First-principles data

ordered Ga0.5Al0.5N (P3m1, #156)
functional: GGA-PBE
remark: doubtful: it includes the strain energy of another functional's geometry
formation energy from the elements: -0.84 eV/atom

Pb2TiSnO6 (I4mm, #107)
functional: revTPSS
remark: doubtful: it includes the strain energy of another functional's geometry
formation energy from the elements: -1.84 eV/atom

ScInO3 (R3c)
functional: LAK
formation energy from the elements: -2.92 eV/atom

ordered Sn0.25Ge0.25Si0.5O2 (P1, #1)
functional: GGA-PBE
formation energy from the elements: -2.06 eV/atom

scandium aluminate (C2/m, #12)
functional: SevenNet-l3i5 (machine-learned potential)
formation energy from the elements: -3.17 eV/atom

AgAu3Hg4Te4I4 (Pm, #6)
functional: PET-OMAD-S (machine-learned potential)
formation energy from the elements: -0.14 eV/atom

Ga2AlNP2 (Imm2)
functional: GGA-PBE
formation energy from the elements: -0.42 eV/atom

Co4Al3Fe (Im-3m, #229)
functional: GGA-PBE
formation energy from the elements: -0.46 eV/atom

Pt6NiPdSi8 (Cm)
functional: revPBE
remark: doubtful: it includes the strain energy of another functional's geometry
formation energy from the elements: -0.56 eV/atom

ordered Ge1.5Sn1.5N4 (Pm, #6)
functional: MACE-MPA-0 (machine-learned potential)
formation energy from the elements: 0.09 eV/atom

W3SiGe5 (Fmm2, #42)
functional: BLYP
remark: doubtful: it includes the strain energy of another functional's geometry
formation energy from the elements: 0.34 eV/atom

PbSnO2 (P4mm, #99)
functional: r²SCAN
remark: doubtful: it includes the strain energy of another functional's geometry
formation energy from the elements: -1.32 eV/atom

InTiF4 (P-43m, #215)
functional: SevenNet-l3i5 (machine-learned potential)
formation energy from the elements: -2.70 eV/atom

tin dioxide (P6_222, #180)
functional: SevenNet-0 (machine-learned potential)
formation energy from the elements: -1.28 eV/atom
experiment: SnO2 (P42/mnm): formation enthalpy = -570 kJ/mol

HfTiSi4 (Amm2)
functional: RPBE
remark: doubtful: it includes the strain energy of another functional's geometry
formation energy from the elements: -0.51 eV/atom

Cd2HgS2Te (P3m1)
functional: r²SCAN
formation energy from the elements: -0.53 eV/atom

MoW2O9 (P-3m1, #164)
functional: GGA-PBEsol
formation energy from the elements: -2.08 eV/atom

PdTaNbS6 (Cm)
functional: rev-vdW-DF2
formation energy from the elements: -0.98 eV/atom

cesium silver indium chloride double perovskite (Fm-3m, #225)
functional: r2SCAN+D3(BJ)
remark: doubtful: it includes the strain energy of another functional's geometry
formation energy from the elements: -1.72 eV/atom

Mg3Zn2O5 (C2/m)
functional: DFT-LDA
formation energy from the elements: -2.53 eV/atom

LuSc2N3 (Immm)
functional: MACE-MPA-0+D3(BJ) (machine-learned potential)
formation energy from the elements: -2.10 eV/atom

α-tin monoxide
functional: DFT-LDA
remark: doubtful: it includes the strain energy of another functional's geometry
formation energy from the elements: -1.57 eV/atom
experiment: formation enthalpy = -285.8 kJ/mol (romarchite)

defect chalcopyrite cadmium indium selenide
functional: GGA-PBE
formation energy from the elements: -0.58 eV/atom

ordered Cd0.2Hg0.4Zn0.4Te (Imm2, #44)
functional: r²SCAN
formation energy from the elements: -0.41 eV/atom

ordered W0.5Mo0.5Se0.75Te1.25 (Pm, #6)
functional: r2SCAN+rVV10
remark: doubtful: it includes the strain energy of another functional's geometry
formation energy from the elements: -0.31 eV/atom

Ge2Si (Pmn21)
functional: RPBE
remark: doubtful: it includes the strain energy of another functional's geometry
formation energy from the elements: 0.07 eV/atom

LaSi2TaO8 (I-4m2, #119)
functional: GGA-PBEsol
formation energy from the elements: -2.95 eV/atom

ordered Na0.5Li0.5Ti2O4 (F-43m, #216)
functional: SevenNet-l3i5 (machine-learned potential)
formation energy from the elements: -2.80 eV/atom

ilmenite-type magnesium metastannate
functional: GGA-PBEsol
formation energy from the elements: -2.20 eV/atom

GaAl2B2N5 (Cm, #8)
functional: PW91
remark: doubtful: it includes the strain energy of another functional's geometry
formation energy from the elements: -1.12 eV/atom

ordered Ba0.5Ca0.5AlGa3 (C222, #21)
functional: MACE-MPA-0 (machine-learned potential)
formation energy from the elements: -0.37 eV/atom

BiSbSeTe2 (Pm, #6), 2D form, 1 layer thick
functional: PBE+D3(BJ)
formation energy from the elements: -0.14 eV/atom